Computed values

MACE-MPA-0 (machine-learned potential) gives intermetallic CoAu5Ga2Bi2 [#156] an elastic constant C44 of 6.33 GPa, a Poisson's ratio (Hill average) of 0.458, a longitudinal speed of sound in a polycrystal of 2.415 km/s, a transverse speed of sound in a polycrystal of 0.671 km/s and an elastic Debye temperature of 81.87 K.